Computed values

Calculations on a 2D slab of GeSb2Te4 with rev-vdW-DF2 (remark: doubtful) yield an EA of 4.93 eV.
With HSE06, we obtain for a sheet of HfSSe (-0.8% uniaxial strain along a shortest lattice vector) an EA of 4.84 eV.
With SCAN, we obtain for CaGa2Sb2 (R-3m) a theoretical Eg of 0.00 eV.
Calculations on BaHfNi4Al6 (P6/mmm) with LDA yield a N(E) within ~0.4 eV of EF of 0.585 states/eV per atom.
Calculations on NbV2O6 (P-3m1) (on the lattice of NbZr2O6) with PBE (remark: doubtful: the average over energy may be far from the value at the Fermi level itself, and can even change the other way) yield a N(E) within ~0.2 eV of EF of 0.613 states/eV per atom.
Calculations on HfZrO4 (Pmmn) (biaxially strained by +0.75% in the (001) plane) with PBEsol yield an electron band mass of 0.87 m0.
Calculations on KScZr2O6 (Amm2) with r2SCAN yield an electron band mass of 1.64 m0.
With PBEsol, we obtain for IrNi5Cu2Al8 (Cmmm) (+1.2% uniaxial strain along [100]) a cell parameter a of 5.897 Å, a unit cell dimension b of 8.168 Å, a c-axis length of 8.157 Å, a ρ_calc of 7.004 g/cc, a mean nearest-neighbor separation of 2.498 Å and a minimum first-shell distance around Ni of 2.462 Å.
With PBEsol, we obtain for NbW3 (Pm-3m) (remark: without LO-TO splitting) a maximum zone-center phonon frequency (no LO-TO splitting) of 228 1/cm.
Calculations on Cr2ZrCN2 (I4mm) with r2SCAN yield a cell parameter a of 3.097 Å, a c-axis length of 13.05 Å, a ρ_calc of 6.244 g/cc, a mean nearest-neighbor separation of 2.075 Å, a minimum first-shell distance around Cr of 1.973 Å and a longest Cr–neighbour distance in the first coordination sphere of 2.210 Å.
With PBE, we obtain for a sheet of MoS2 a ΔEf of -0.90 eV atom⁻¹.
With r2SCAN, we obtain for Ag3CuI4 (P-43m) (biaxially strained by +0.8% in the (110) plane) (remark: doubtful: it includes the strain energy of another functional's geometry) an E_strain of 1.636 meV per atom.
With PBE, we obtain for Hf2CSi (R-3m) (biaxially strained by +2% in the (0001) plane, cell otherwise fixed) (remark: doubtful) an E_strain of 13.35 meV per atom.
Calculations on MgSn2GeO4 (Cm) (at 1 GPa) with rev-vdW-DF2 yield a cell parameter a of 4.755 Å, a unit cell dimension b of 4.486 Å, a c-axis length of 11.34 Å, a ρ_calc of 5.557 g/cc, a mean nearest-neighbor separation of 2.029 Å and a minimum first-shell distance around Sn of 2.109 Å.
Calculations on magnetite (Fe3O4) (Fd-3m) (+2% [001] uniaxial strain, lateral dimensions fixed) with PBEsol yield a mean nearest-neighbor separation of 1.916 Å, a minimum first-shell distance around O of 1.868 Å and a longest O–neighbour distance in the first coordination sphere of 2.061 Å.
With PET-MAD-S 1.6 (machine-learned potential), we obtain for Lu2GaScO6 (P-6m2) (+1.5% uniaxial strain parallel to [1-100]) an E_strain of 1.598 meV per atom and a σ (uniaxial, tension positive) of 2.734 GPa.